First-principles data

amorphous gallium zinc oxide with an atomic Ga:Zn ratio of 2:1, Ga atom (bonded to 4 O; 2.58 Å from the defect) at interstitial H (charge +1; as a hydroxyl; nearest metals Zn at 2.4 Å, Ga at 2.4 Å, Ga at 2.6 Å, Zn at 2.6 Å and Ga at 2.8 Å) by r2SCAN (remark: such values missed their lab check; a learned potential made the glass; includes a lasting rearrangement of the glass) -> ⁷¹Ga quadrupole coupling C_Q (eQV_zz/h) 19.8 MHz, electric field gradient asymmetry parameter 0.27
amorphous Ga2O3, Ga atom (neighbours O at 1.86, 1.87, 1.90, 1.91 and 2.22 Å; nearest metal Ga at 2.86 Å; 3.27 Å from the defect) at an O vacancy (charge +2; the missing O was bonded to 3 Ga; nearest metals Ga at 1.8 Å, Ga at 2.1 Å, Ga at 2.4 Å, Ga at 2.8 Å and Ga at 3.3 Å) by HSE06 on r2SCAN geometries (remark: such values missed their lab check; a learned potential made the glass; the structure isn't a minimum in HSE06; includes a lasting rearrangement of the glass) -> ⁷¹Ga quadrupole coupling C_Q (eQV_zz/h) 15.7 MHz, electric field gradient asymmetry parameter 0.21